Relaxed structures from a DFT study of NH2 adsorbed on Mo(110) precovered with 2.3 acac per nm²

They can include metastable forms and reference structures, such as a clean host or a free molecule. Learned potentials proposed many of the starting structures, and made any amorphous part.

A slab (C20H30Mo100NO8), relaxed in rev-vdW-DF2 with the first 50 atoms held:
159
Lattice="13.6343 0 0 -4.5448 12.8545 0 0 0 25" pbc="T T F"
Mo 0 0 6
Mo 2.727 0 6
Mo 5.454 0 6
Mo 8.181 0 6
Mo 10.907 0 6
Mo -0.909 2.571 6
Mo 1.818 2.571 6
Mo 4.545 2.571 6
Mo 7.272 2.571 6
Mo 9.998 2.571 6
Mo -1.818 5.142 6
Mo 0.909 5.142 6
Mo 3.636 5.142 6
Mo 6.363 5.142 6
Mo 9.089 5.142 6
Mo -2.727 7.713 6
Mo 0 7.713 6
Mo 2.727 7.713 6
Mo 5.454 7.713 6
Mo 8.181 7.713 6
Mo -3.636 10.284 6
Mo -0.909 10.284 6
Mo 1.818 10.284 6
Mo 4.545 10.284 6
Mo 7.272 10.284 6
Mo 0.909 1.286 8.226
Mo 3.636 1.286 8.226
Mo 6.363 1.286 8.226
Mo 9.089 1.286 8.226
Mo 11.816 1.286 8.226
Mo 0 3.856 8.226
Mo 2.727 3.856 8.226
Mo 5.454 3.856 8.226
Mo 8.181 3.856 8.226
Mo 10.907 3.856 8.226
Mo -0.909 6.427 8.226
Mo 1.818 6.427 8.226
Mo 4.545 6.427 8.226
Mo 7.272 6.427 8.226
Mo 9.999 6.427 8.226
Mo -1.818 8.998 8.226
Mo 0.909 8.998 8.226
Mo 3.636 8.998 8.226
Mo 6.363 8.998 8.226
Mo 9.089 8.998 8.226
Mo -2.727 11.569 8.226
Mo 0 11.569 8.226
Mo 2.727 11.569 8.226
Mo 5.454 11.569 8.226
Mo 8.181 11.569 8.226
Mo 0.026 0.004 10.445
Mo 5.48 0.027 10.426
Mo 8.201 0.003 10.424
Mo 9.073 5.132 10.437
Mo -1.821 5.168 10.43
Mo 0.909 5.163 10.445
Mo 6.375 5.155 10.415
Mo -0.002 7.716 10.427
Mo 5.46 7.684 10.412
Mo 10.9 7.702 10.445
Mo -3.609 10.318 10.41
Mo 6.357 12.845 10.443
Mo 2.76 0.012 10.46
Mo 1.801 2.559 10.465
Mo 4.516 2.586 10.498
Mo 7.276 2.571 10.458
Mo 10.012 2.55 10.479
Mo 12.719 2.569 10.485
Mo 3.626 5.121 10.5
Mo 2.726 7.708 10.473
Mo 8.173 7.712 10.489
Mo -0.904 10.294 10.474
Mo 1.8 10.3 10.467
Mo 4.534 10.289 10.461
Mo 7.265 10.27 10.474
Mo 6.415 1.28 12.542
Mo 3.636 8.94 12.548
Mo 0.874 1.167 12.628
Mo 11.813 1.181 12.645
Mo 9.094 1.287 12.644
Mo 8.145 3.91 12.586
Mo 10.858 3.909 12.636
Mo -0.895 6.446 12.621
Mo 4.51 6.362 12.644
Mo -1.826 9.044 12.559
Mo 9.119 8.993 12.615
Mo 8.129 11.471 12.613
Mo -2.743 11.578 12.64
Mo 2.706 11.566 12.644
Mo 3.681 1.373 12.657
Mo -0.074 3.818 12.655
Mo 2.618 3.831 12.693
Mo 5.573 3.895 12.677
Mo 1.707 6.381 12.655
Mo 7.351 6.434 12.657
Mo 10.045 6.437 12.691
Mo 6.19 8.905 12.663
Mo 0.874 8.953 12.652
Mo 5.414 11.505 12.653
Mo 0.034 11.667 12.707
O 2.378 9.916 14.048
O 10.507 1.663 14.242
O -0.388 1.354 14.281
O 3.559 2.808 14.298
O 2.398 5.303 14.307
N -2.197 6.639 14.348
O 7.108 7.876 14.26
O -2.244 10.325 14.315
O 5.812 10.305 14.318
C 8.245 10.061 14.55
C 0.134 10.347 14.477
C -0.267 2.716 14.642
C 8.281 8.571 14.636
C 1.486 10.934 14.562
C 7.036 10.929 14.607
C -1.113 11.098 14.641
C 10.72 2.993 14.659
C 4.747 3.461 14.688
C 12.104 3.465 14.703
C 3.647 5.864 14.662
H 0.08 9.232 14.699
C 4.752 4.916 14.764
H -2.285 7.524 14.856
H 11.533 5.901 15.052
H 9.073 10.483 15.134
H -1.42 4.35 15.338
H 5.608 5.307 15.325
H 5.749 1.67 15.361
H 8.726 3.218 15.436
H 2.772 7.655 15.495
H 1.635 2.417 15.628
H -2.34 12.545 15.647
C 5.519 2.686 15.727
C 9.765 3.414 15.749
H 3.082 11.896 15.658
H 6.094 12.546 15.687
C 0.673 2.917 15.811
C 3.539 6.91 15.751
H 9.06 6.905 15.769
C 2.049 11.554 15.821
C 6.942 11.855 15.798
C -1.387 12.017 15.808
H 4.498 7.435 15.876
C 8.891 7.986 15.887
H 7.855 12.459 15.895
H -0.604 12.777 15.922
H 6.467 3.184 15.97
H 0.882 3.986 15.962
H 9.856 4.486 15.974
H 9.844 8.479 16.128
H 1.45 12.418 16.133
H 2.048 10.811 16.64
H 0.221 2.504 16.733
H 4.92 2.594 16.654
H 9.962 2.838 16.674
H 3.266 6.437 16.713
H 8.202 8.139 16.738
H 6.8 11.259 16.719
H -1.46 11.437 16.747

A slab (C20H30Mo100NO8), relaxed in rev-vdW-DF2 with the first 50 atoms held:
159
Lattice="13.6343 0 0 -4.5448 12.8545 0 0 0 25" pbc="T T F"
Mo 0 0 6
Mo 2.727 0 6
Mo 5.454 0 6
Mo 8.181 0 6
Mo 10.907 0 6
Mo -0.909 2.571 6
Mo 1.818 2.571 6
Mo 4.545 2.571 6
Mo 7.272 2.571 6
Mo 9.998 2.571 6
Mo -1.818 5.142 6
Mo 0.909 5.142 6
Mo 3.636 5.142 6
Mo 6.363 5.142 6
Mo 9.089 5.142 6
Mo -2.727 7.713 6
Mo 0 7.713 6
Mo 2.727 7.713 6
Mo 5.454 7.713 6
Mo 8.181 7.713 6
Mo -3.636 10.284 6
Mo -0.909 10.284 6
Mo 1.818 10.284 6
Mo 4.545 10.284 6
Mo 7.272 10.284 6
Mo 0.909 1.286 8.226
Mo 3.636 1.286 8.226
Mo 6.363 1.286 8.226
Mo 9.089 1.286 8.226
Mo 11.816 1.286 8.226
Mo 0 3.856 8.226
Mo 2.727 3.856 8.226
Mo 5.454 3.856 8.226
Mo 8.181 3.856 8.226
Mo 10.907 3.856 8.226
Mo -0.909 6.427 8.226
Mo 1.818 6.427 8.226
Mo 4.545 6.427 8.226
Mo 7.272 6.427 8.226
Mo 9.999 6.427 8.226
Mo -1.818 8.998 8.226
Mo 0.909 8.998 8.226
Mo 3.636 8.998 8.226
Mo 6.363 8.998 8.226
Mo 9.089 8.998 8.226
Mo -2.727 11.569 8.226
Mo 0 11.569 8.226
Mo 2.727 11.569 8.226
Mo 5.454 11.569 8.226
Mo 8.181 11.569 8.226
Mo 0.025 0.023 10.42
Mo -0.898 2.584 10.445
Mo 4.552 2.587 10.423
Mo 9.095 5.11 10.437
Mo 5.474 7.719 10.416
Mo 0.012 7.75 10.419
Mo -0.923 10.292 10.416
Mo 1.832 10.294 10.446
Mo 4.565 10.262 10.398
Mo 9.983 10.277 10.448
Mo 8.176 0.013 10.466
Mo 1.823 2.577 10.454
Mo 7.265 2.578 10.45
Mo 10.001 2.555 10.464
Mo -1.816 5.134 10.479
Mo 0.901 5.137 10.472
Mo 3.63 5.131 10.486
Mo 6.365 5.137 10.471
Mo 2.741 7.683 10.481
Mo 8.19 7.703 10.463
Mo 10.909 7.703 10.464
Mo 7.258 10.294 10.485
Mo -1.806 12.838 10.474
Mo 6.369 12.84 10.5
Mo 0.882 12.852 10.47
Mo 2.76 11.508 12.549
Mo 0.881 1.333 12.563
Mo 9.026 1.255 12.638
Mo 5.55 3.85 12.647
Mo 10.849 3.861 12.621
Mo -0.896 6.404 12.631
Mo 1.771 6.471 12.639
Mo 7.261 6.461 12.558
Mo -1.813 8.945 12.604
Mo 0.855 8.97 12.593
Mo 3.645 8.977 12.604
Mo 9.102 9.024 12.595
Mo -2.708 11.639 12.636
Mo 6.313 1.229 12.697
Mo 11.821 1.191 12.665
Mo 3.584 1.417 12.651
Mo -0.061 3.767 12.686
Mo 8.223 3.79 12.667
Mo 2.808 3.889 12.661
Mo 9.946 6.348 12.68
Mo 4.671 6.473 12.732
Mo 6.45 9.016 12.658
Mo -0.034 11.432 12.69
Mo 5.316 11.502 12.699
Mo 8.303 11.566 12.668
O 2.937 5.532 14.104
O 10.376 8.085 14.065
O 1.432 12.101 14.071
O 9.652 0.107 14.279
O -1.369 3.883 14.333
O 1.489 7.892 14.3
O 6.24 10.446 14.289
O -1.327 11.948 14.31
N 6.888 3.926 14.368
C -2.071 6.144 14.48
C -1.962 7.618 14.518
C -0.962 5.194 14.628
C 2.696 8.546 14.622
C 3.315 0.452 14.682
C 10.907 0.656 14.656
C 3.901 7.698 14.673
C 7.443 11.079 14.676
C 7.464 12.54 14.728
C 5.954 0.49 14.756
C 4.614 1.055 14.844
H 10.546 5.737 14.768
C 3.979 6.232 14.766
H 6.846 4.787 14.923
H 6.983 3.13 15.006
H 1.221 0.673 15.196
H 4.712 8.163 15.247
H 12.849 0.055 15.324
H 4.583 1.994 15.406
H 8.303 9.263 15.479
H -1.538 9.479 15.539
C 2.217 0.874 15.632
H 10.03 2.392 15.589
H 1.685 10.207 15.566
H 7.864 0.177 15.715
H 0.788 4.486 15.658
C -1.469 8.394 15.717
C 10.771 1.611 15.819
H 4.667 4.489 15.815
C 0.006 5.251 15.786
H 0.502 6.228 15.845
C 2.528 9.529 15.758
C 8.18 10.322 15.757
H 2.279 1.947 15.859
H -0.415 8.157 15.91
H 3.437 10.135 15.884
H 9.178 10.749 15.926
C 6.851 0.518 15.967
H 11.727 2.11 16.026
C 4.461 5.552 16.011
H 6.92 1.539 16.374
H 5.38 6.031 16.379
H 2.293 0.3 16.576
H -2.071 8.14 16.609
H 10.446 1.063 16.724
H -0.525 5.055 16.736
H 2.334 8.986 16.703
H 7.609 10.367 16.704
H 3.697 5.621 16.808
H 1.893 12.731 16.767

A slab (C20H30Mo100NO8), relaxed in rev-vdW-DF2 with the first 50 atoms held:
159
Lattice="13.6343 0 0 -4.5448 12.8545 0 0 0 25" pbc="T T F"
Mo 0 0 6
Mo 2.727 0 6
Mo 5.454 0 6
Mo 8.181 0 6
Mo 10.907 0 6
Mo -0.909 2.571 6
Mo 1.818 2.571 6
Mo 4.545 2.571 6
Mo 7.272 2.571 6
Mo 9.998 2.571 6
Mo -1.818 5.142 6
Mo 0.909 5.142 6
Mo 3.636 5.142 6
Mo 6.363 5.142 6
Mo 9.089 5.142 6
Mo -2.727 7.713 6
Mo 0 7.713 6
Mo 2.727 7.713 6
Mo 5.454 7.713 6
Mo 8.181 7.713 6
Mo -3.636 10.284 6
Mo -0.909 10.284 6
Mo 1.818 10.284 6
Mo 4.545 10.284 6
Mo 7.272 10.284 6
Mo 0.909 1.286 8.226
Mo 3.636 1.286 8.226
Mo 6.363 1.286 8.226
Mo 9.089 1.286 8.226
Mo 11.816 1.286 8.226
Mo 0 3.856 8.226
Mo 2.727 3.856 8.226
Mo 5.454 3.856 8.226
Mo 8.181 3.856 8.226
Mo 10.907 3.856 8.226
Mo -0.909 6.427 8.226
Mo 1.818 6.427 8.226
Mo 4.545 6.427 8.226
Mo 7.272 6.427 8.226
Mo 9.999 6.427 8.226
Mo -1.818 8.998 8.226
Mo 0.909 8.998 8.226
Mo 3.636 8.998 8.226
Mo 6.363 8.998 8.226
Mo 9.089 8.998 8.226
Mo -2.727 11.569 8.226
Mo 0 11.569 8.226
Mo 2.727 11.569 8.226
Mo 5.454 11.569 8.226
Mo 8.181 11.569 8.226
Mo 8.166 0.008 10.416
Mo 10.921 0.01 10.446
Mo 4.57 2.595 10.419
Mo 3.646 5.155 10.445
Mo 9.097 5.157 10.423
Mo 0.005 7.682 10.437
Mo -3.616 10.29 10.416
Mo 4.557 10.321 10.419
Mo -4.525 12.833 10.399
Mo 0.893 12.849 10.449
Mo 2.713 0.011 10.485
Mo -0.914 2.584 10.466
Mo 1.823 2.557 10.499
Mo 7.282 2.555 10.474
Mo 9.971 2.568 10.469
Mo 0.911 5.127 10.463
Mo 6.367 5.148 10.454
Mo 11.81 5.148 10.451
Mo -2.725 7.708 10.471
Mo 2.728 7.705 10.479
Mo 5.446 7.708 10.472
Mo 8.174 7.702 10.486
Mo -0.9 10.274 10.463
Mo 1.818 10.274 10.464
Mo 7.286 10.254 10.481
Mo 11.848 1.224 12.548
Mo 6.379 1.355 12.635
Mo -0.064 3.823 12.641
Mo 5.426 3.905 12.563
Mo 1.758 6.434 12.62
Mo 10.094 6.421 12.647
Mo -1.829 9.032 12.558
Mo 3.648 8.975 12.632
Mo 6.315 9.043 12.64
Mo 2.731 11.516 12.604
Mo 5.399 11.541 12.593
Mo 8.19 11.546 12.606
Mo 0.012 11.595 12.596
Mo 9.053 1.148 12.689
Mo 0.771 1.218 12.696
Mo 3.756 1.286 12.671
Mo 2.726 3.763 12.662
Mo 10.855 3.798 12.698
Mo 8.126 3.987 12.65
Mo 4.482 6.337 12.685
Mo -0.868 6.359 12.667
Mo 7.352 6.46 12.66
Mo 0.855 8.919 12.68
Mo 9.215 9.042 12.733
Mo -2.64 11.587 12.659
O 10.519 1.826 14.067
O 7.479 8.101 14.104
O 1.283 10.657 14.067
O 1.697 0.166 14.287
O 7.759 1.659 14.31
O 0.54 2.671 14.284
O 3.175 6.455 14.333
O 6.037 10.464 14.3
N -2.203 6.492 14.369
C 2.471 8.716 14.48
C 2.58 10.19 14.518
C 3.581 7.767 14.629
C 7.246 11.115 14.623
C 2.895 0.807 14.676
C 2.905 2.272 14.718
C 7.85 3.016 14.682
C 1.792 3.231 14.65
C 8.446 10.263 14.678
C 10.488 3.066 14.758
C 9.146 3.625 14.845
H 1.454 8.309 14.766
C 8.522 8.798 14.767
H -2.246 7.352 14.924
H 11.524 5.694 15.004
H 5.754 3.227 15.191
H 3.741 2.649 15.316
H 9.259 10.726 15.251
H 9.11 4.564 15.407
H -0.787 11.857 15.497
H 3.002 12.051 15.541
C 6.748 3.435 15.628
H 0.905 4.962 15.584
H 6.238 12.782 15.562
H 12.397 2.758 15.721
H 5.332 7.061 15.657
C 3.075 10.965 15.717
C 3.63 0.063 15.766
C 1.655 4.188 15.812
H 9.209 7.051 15.812
C 4.55 7.825 15.786
H 5.043 8.803 15.846
C 7.078 12.102 15.757
H 4.626 0.495 15.935
H 6.803 4.508 15.854
H 4.13 10.731 15.907
H 7.99 12.705 15.883
C 11.381 3.093 15.972
H 2.607 4.696 16.014
C 9.003 8.113 16.011
H 11.444 4.113 16.384
H 9.922 8.591 16.38
H 6.824 2.862 16.574
H 2.476 10.709 16.611
H 3.056 0.114 16.711
H 1.338 3.639 16.719
H 4.019 7.627 16.736
H 6.881 11.562 16.704
H 10.969 2.446 16.768
H 8.239 8.18 16.807

A slab (C20H28Mo100O8), relaxed in rev-vdW-DF2 with the first 50 atoms held:
156
Lattice="13.6343 0 0 -4.5448 12.8545 0 0 0 25" pbc="T T F"
Mo 0 0 6
Mo 2.727 0 6
Mo 5.454 0 6
Mo 8.181 0 6
Mo 10.907 0 6
Mo -0.909 2.571 6
Mo 1.818 2.571 6
Mo 4.545 2.571 6
Mo 7.272 2.571 6
Mo 9.998 2.571 6
Mo -1.818 5.142 6
Mo 0.909 5.142 6
Mo 3.636 5.142 6
Mo 6.363 5.142 6
Mo 9.089 5.142 6
Mo -2.727 7.713 6
Mo 0 7.713 6
Mo 2.727 7.713 6
Mo 5.454 7.713 6
Mo 8.181 7.713 6
Mo -3.636 10.284 6
Mo -0.909 10.284 6
Mo 1.818 10.284 6
Mo 4.545 10.284 6
Mo 7.272 10.284 6
Mo 0.909 1.286 8.226
Mo 3.636 1.286 8.226
Mo 6.363 1.286 8.226
Mo 9.089 1.286 8.226
Mo 11.816 1.286 8.226
Mo 0 3.856 8.226
Mo 2.727 3.856 8.226
Mo 5.454 3.856 8.226
Mo 8.181 3.856 8.226
Mo 10.907 3.856 8.226
Mo -0.909 6.427 8.226
Mo 1.818 6.427 8.226
Mo 4.545 6.427 8.226
Mo 7.272 6.427 8.226
Mo 9.999 6.427 8.226
Mo -1.818 8.998 8.226
Mo 0.909 8.998 8.226
Mo 3.636 8.998 8.226
Mo 6.363 8.998 8.226
Mo 9.089 8.998 8.226
Mo -2.727 11.569 8.226
Mo 0 11.569 8.226
Mo 2.727 11.569 8.226
Mo 5.454 11.569 8.226
Mo 8.181 11.569 8.226
Mo 0.023 0.018 10.421
Mo -0.899 2.579 10.445
Mo 1.821 2.574 10.45
Mo 4.558 2.593 10.425
Mo 7.278 2.576 10.421
Mo 6.36 5.15 10.448
Mo 9.09 5.116 10.438
Mo 0.018 7.743 10.422
Mo 5.477 7.721 10.422
Mo -0.919 10.292 10.414
Mo 4.559 10.265 10.407
Mo 9.985 10.277 10.449
Mo 5.433 0.002 10.494
Mo 8.17 0.016 10.482
Mo 10.006 2.545 10.468
Mo 0.898 5.132 10.467
Mo 3.615 5.146 10.48
Mo 11.815 5.133 10.48
Mo -2.724 7.705 10.466
Mo 2.739 7.683 10.483
Mo 8.191 7.704 10.462
Mo 1.836 10.292 10.454
Mo 7.257 10.291 10.484
Mo -1.799 12.838 10.478
Mo 6.363 12.836 10.506
Mo 5.529 3.821 12.539
Mo 0.879 1.327 12.556
Mo 9.023 1.273 12.641
Mo 8.207 3.83 12.578
Mo 10.862 3.85 12.611
Mo -0.896 6.401 12.635
Mo 7.263 6.413 12.594
Mo -1.805 8.946 12.598
Mo 0.858 8.956 12.58
Mo 3.652 8.977 12.628
Mo 9.098 9.014 12.594
Mo 2.731 11.497 12.582
Mo -2.709 11.642 12.637
Mo 11.829 1.188 12.674
Mo 6.329 1.305 12.74
Mo 3.608 1.411 12.658
Mo -0.057 3.766 12.686
Mo 2.763 3.886 12.661
Mo 9.934 6.344 12.695
Mo 1.777 6.438 12.657
Mo 4.683 6.466 12.682
Mo 6.447 9.013 12.655
Mo -0.026 11.417 12.696
Mo 5.317 11.502 12.703
Mo 8.31 11.556 12.667
O 10.386 8.101 14.066
O 2.88 5.452 14.168
O 1.434 11.921 14.168
O 9.71 0.128 14.252
O 12.255 3.881 14.33
O 1.568 7.893 14.271
O 6.255 10.446 14.284
O -1.321 11.944 14.301
C -2.082 6.144 14.476
C -1.961 7.615 14.517
C -0.977 5.192 14.631
C 3.363 0.45 14.657
C 6.013 0.37 14.727
C 10.962 0.654 14.675
C 3.989 6.123 14.722
C 3.94 7.576 14.743
C 2.795 8.485 14.659
C 7.462 11.065 14.682
C 4.702 1.013 14.783
H 10.528 5.742 14.758
C 7.497 12.522 14.753
H 12.893 0.023 15.342
H 1.305 0.694 15.282
H 4.78 8.001 15.303
H 4.709 1.938 15.369
H 4.94 4.327 15.426
H 8.308 9.229 15.458
H -1.512 9.477 15.525
H 10.075 2.385 15.606
H 1.828 10.169 15.613
H 7.904 0.06 15.722
C 2.323 0.892 15.662
H 0.773 4.486 15.662
C -1.443 8.392 15.704
C 8.194 10.286 15.75
C 10.811 1.601 15.841
C -0.014 5.245 15.792
C 4.712 5.346 15.784
C 2.63 9.447 15.813
C 6.91 0.475 15.935
H 2.405 1.968 15.87
H 0.476 6.224 15.865
H -0.385 8.156 15.877
H 9.195 10.703 15.925
H 5.663 5.834 16.038
H 3.563 10.007 15.981
H 11.767 2.092 16.066
H 7.033 1.53 16.22
H 2.447 0.333 16.61
H -2.025 8.144 16.61
H 10.47 1.049 16.737
H -0.551 5.038 16.737
H 4.095 5.266 16.7
H 2.387 8.889 16.739
H 7.624 10.322 16.698
H 1.922 12.786 16.792
